DFT results

V4CP2 [P-62m] by BLYP (remark: doubtful: it includes the strain energy of another functional's geometry) => heat of formation -0.7 eV per atom
potassium magnesium fluoride (K₂MgF₄) [No. 139] by PBE+D3(BJ) => heat of formation -3.2 eV per atom
Ge₂Al₂S₅ [No. 164] by DFT (LDA) (remark: doubtful: it includes the strain energy of another functional's geometry) => heat of formation -0.7 eV per atom
Ga₄Al₂PAs₅ [No. 156] by DFT-PBE (remark: doubtful: it includes the strain energy of another functional's geometry) => heat of formation -0.4 eV per atom
niobium carbide [No. 194] by PET-OMAD-S (machine-learned potential) => heat of formation -0.6 eV per atom [experiment: NbC (NaCl type, Fm-3m): formation enthalpy -33.6 kcal/mol, or -0.729 eV/atom (298 K)]
La₃Ti₂N₃O₄ [No. 119] by LAK (remark: doubtful: it includes the strain energy of another functional's geometry) => heat of formation -2.8 eV per atom
titanium tungsten nitride (TiWN₂) [No. 156] by rSCAN (remark: doubtful: it includes the strain energy of another functional's geometry) => heat of formation -0.9 eV per atom
K₂MgMn₄Sn₃ intermetallic [No. 139] by DFT-PBE => heat of formation 0.1 eV per atom
niobium tungsten molybdenum germanide (NbWMo₂Ge₈) [No. 47] by MS2 (remark: doubtful: it includes the strain energy of another functional's geometry) => heat of formation -0.3 eV per atom
La₂Ag₄MgTl intermetallic [No. 123] by PET-MAD-S 1.6 (machine-learned potential) => heat of formation -0.3 eV per atom
Ni₂SiAl [No. 123] by DFT (LDA) => heat of formation -0.6 eV per atom
FePt₂Mn intermetallic [No. 47] by PET-OMat-S (machine-learned potential) (remark: not the ground state) => heat of formation -0.3 eV per atom
Al₄P₃N [No. 38] by MACE-MPA-0 (machine-learned potential) => heat of formation -0.7 eV per atom
PbSnCO [No. 156] by rev-vdW-DF2 => heat of formation 0.0 eV per atom
Ge4SSeTe2 [Cm] by rev-vdW-DF2 => heat of formation -0.2 eV per atom
B19 AuCd [Pmma] by DFT-PBE (remark: doubtful: it includes the strain energy of another functional's geometry) => heat of formation -0.2 eV per atom [experiment: AuCd (phase not stated): formation enthalpy -9.28 kcal/mol (298.15 K)]
Fe₅Pt₃ intermetallic [No. 229] by SCAN (remark: doubtful: it includes the strain energy of another functional's geometry) => heat of formation -0.3 eV per atom
lutetium platinum cobalt carbide (Lu₂PtCoC₂) [No. 47] by DFT-r2SCAN (remark: doubtful: it includes the strain energy of another functional's geometry) => heat of formation -0.6 eV per atom
vanadium-gallium [No. 194] by SCAN (remark: doubtful: it includes the strain energy of another functional's geometry) => heat of formation -0.2 eV per atom
Mg₄SSe₂Te [No. 6] by PET-OMat-S (machine-learned potential) => heat of formation -1.2 eV per atom
Fe₂PtPd intermetallic [No. 47] by r²SCAN+rVV10 (remark: doubtful: it includes the strain energy of another functional's geometry) => heat of formation -0.2 eV per atom
Tm2Co6Ga3 [R-3c] by DFT-PBE => heat of formation -0.2 eV per atom
In4PAs2Sb [Amm2] by PBE+D3(BJ) => heat of formation -0.1 eV per atom
Y₂GeSiO₇ [No. 8] by DFT-PBEsol (remark: doubtful: it includes the strain energy of another functional's geometry) => heat of formation -3.0 eV per atom